| Formula | Symmetry | System | Method | Remark | Result |
|---|---|---|---|---|---|
| Ga₂S₂Te | I4₁md, no. 109 | -3% uniaxial strain parallel to [100] | PBEsol | - | strain energy E_s 3.907 meV per atom; axial stress under uniaxial loading (tensile positive) -1.665 GPa |
| Mg2C3 | C2/m | +3% biaxial strain in the (100) plane | WC | - | strain energy E_s 8.118 meV per atom; average in-plane normal stress (+ tensile, − compressive) 3.726 GPa |
| K2NiF4-type Ca₂SiO₄ | - | -1% biaxial strain parallel to (100) | r²SCAN+D4 | - | strain energy E_s 2.357 meV per atom; average in-plane normal stress (+ tensile, − compressive) -3.660 GPa |
| ordered In₀.₂Ga₀.₆Al₀.₂N | R3m, no. 160 | +0.8% biaxial strain parallel to (0001) | PBEsol | - | strain energy E_s 1.812 meV per atom; average in-plane normal stress (+ tensile, − compressive) 2.992 GPa |
| WMo2S4Te2 | Cm | -1% uniaxial strain along [010] | rVV10 | - | strain energy E_s 1.091 meV per atom; axial stress under uniaxial loading (tensile positive) -1.647 GPa |
| MgHg₂Zn₃Te₆ | P3m1, no. 156 | -2.4% uniaxial strain parallel to [0001] | r2SCAN | - | strain energy E_s 4.081 meV per atom; axial stress under uniaxial loading (tensile positive) -1.711 GPa |
| Sc3RuAg2 | P4/mmm | -1% uniaxial strain along [001] | PET-OMat-S (machine-learned potential) | - | strain energy E_s 0.439 meV per atom; axial stress under uniaxial loading (tensile positive) -0.758 GPa |
| HfW2O8 | P-3m1 | -1.6% biaxial strain in the (0001) plane | r²SCAN+D3(BJ) | - | strain energy E_s 3.070 meV per atom; average in-plane normal stress (+ tensile, − compressive) -1.935 GPa |
| ZrSn₂S₃Se₃ | P3m1, no. 156 | uniaxial strain ∥ [112̄0]: +1.5%, transverse dimensions constant | PET-MAD-S 1.6+D3(BJ) (machine-learned potential) | - | strain energy E_s 1.869 meV per atom; axial stress under uniaxial loading (tensile positive) 1.678 GPa |
| zinc-blende BeS | F4̄3m, no. 216 | +1% uniaxial strain parallel to [110] | LDA | - | strain energy E_s 0.672 meV per atom; axial stress under uniaxial loading (tensile positive) 1.712 GPa |
| Cd₂OTe | I4̄2d, no. 122 | +1.5% biaxial strain parallel to (001) | PET-OMat-S (machine-learned potential) | - | strain energy E_s 0.841 meV per atom; average in-plane normal stress (+ tensile, − compressive) 0.391 GPa |
| CeScSi | I4/mmm, no. 139 | -1% biaxial strain parallel to (001) | HSE06 | doubtful | strain energy E_s 2.566 meV per atom; average in-plane normal stress (+ tensile, − compressive) -1.657 GPa |
| L12 Pt3Ni | Pm-3m | +6.75% shear strain between [110] and [001] | MACE-MPA-0 (machine-learned potential) | - | strain energy E_s 19.89 meV per atom; shearing stress 6.462 GPa |
| K₃ZnF₆ | P1̄, no. 2 | -3% biaxial strain parallel to (001) | r2SCAN | - | strain energy E_s 2.823 meV per atom; average in-plane normal stress (+ tensile, − compressive) -1.018 GPa |
| Ca₂MgN₂ | C2/m, no. 12 | (001)-plane biaxial strain: +1%, cell clamped out of plane | PBEsol | - | strain energy E_s 1.859 meV per atom; average in-plane normal stress (+ tensile, − compressive) 1.711 GPa |
| zinc-blende BeO | - | +2% biaxial strain parallel to (110) | MS2 | - | strain energy E_s 8.453 meV per atom; average in-plane normal stress (+ tensile, − compressive) 10.22 GPa |
| rhombohedral BaTiO3 | R3m | +1.6% biaxial strain in the (11-20) plane | rigid-ion Morse (force field) | doubtful | strain energy E_s 6.843 meV per atom; average in-plane normal stress (+ tensile, − compressive) 5.221 GPa |
| Ag₃SbO₄ | P4̄3n, no. 218 | +2% uniaxial strain parallel to [110] | HSE12 | - | strain energy E_s 0.558 meV per atom; axial stress under uniaxial loading (tensile positive) 0.521 GPa |
| Pd9InSb2 | P-3m1 | +6.75% shear strain between [0001] and [1-100] | SevenNet-0 (machine-learned potential) | - | strain energy E_s 6.142 meV per atom; shearing stress 1.613 GPa |
| GaAl3AsSb3 | P3m1 | +2.4% uniaxial strain along [0001], other dimensions held | r2SCAN | - | strain energy E_s 6.138 meV per atom; axial stress under uniaxial loading (tensile positive) 2.887 GPa |
| CdBeZn₂S₄ | P3m1, no. 156 | shear strain of +6.75% between the [11̄00] and [0001] directions | PBEsol | - | strain energy E_s 6.874 meV per atom; shearing stress 1.690 GPa |
| Ba3SrTa2O9 | P-3m1 | -1.2% biaxial strain in the (10-10) plane | PET-OMat-S (machine-learned potential) | - | strain energy E_s 2.464 meV per atom; average in-plane normal stress (+ tensile, − compressive) -2.071 GPa |
| Zn₃S₂Se | P3m1, no. 156 | (0001)-plane biaxial strain: +3%, cell clamped out of plane | PBEsol | - | strain energy E_s 17.91 meV per atom; average in-plane normal stress (+ tensile, − compressive) 4.625 GPa |
| SnPb₂CGe₂ | I4̄m2, no. 119 | shear strain of +3.6% between the [001] and [110] directions | MACE-MPA-0 (machine-learned potential) | - | strain energy E_s 2.824 meV per atom; shearing stress 0.958 GPa |
| ordered In₀.₂₅Ga₀.₇₅P₀.₇₅Sb₀.₂₅ | P3m1, no. 156 | -1.6% biaxial strain parallel to (112̄0) | r2SCAN | - | strain energy E_s 5.207 meV per atom; average in-plane normal stress (+ tensile, − compressive) -2.351 GPa |
| L10 CoPt | P4/mmm | +2% uniaxial strain along [001], other dimensions held | SevenNet-l3i5 (machine-learned potential) | - | strain energy E_s 5.026 meV per atom; axial stress under uniaxial loading (tensile positive) 5.867 GPa |
| Ac₂SeSBr₂ | P4̄m2, no. 115 | +1.5% biaxial strain parallel to (001) | PBEsol+SOC | - | strain energy E_s 4.382 meV per atom; average in-plane normal stress (+ tensile, − compressive) 1.505 GPa |
| Sr2Ca2Mg2AsP3 | Cm | +2.25% shear strain between [001] and [010] | PBEsol | - | strain energy E_s 1.541 meV per atom; shearing stress 0.895 GPa |
| Al₂NP | P3m1, no. 156 | -0.8% biaxial strain parallel to (112̄0) | r2SCAN | - | strain energy E_s 1.620 meV per atom; average in-plane normal stress (+ tensile, − compressive) -2.122 GPa |
| Sc₂AlN₃ | P3̄m1, no. 164 | -1.5% biaxial strain parallel to (0001) | PBEsol | - | strain energy E_s 8.070 meV per atom; average in-plane normal stress (+ tensile, − compressive) -8.563 GPa |
| SrCa2SSe2 | Immm | -3.6% biaxial strain in the (001) plane | vdW-DF3-opt1 | - | strain energy E_s 24.96 meV per atom; average in-plane normal stress (+ tensile, − compressive) -4.516 GPa |
| HfSn2O6 | P-31m | -1.2% uniaxial strain along [0001] | LDA | - | strain energy E_s 0.696 meV per atom; axial stress under uniaxial loading (tensile positive) -1.559 GPa |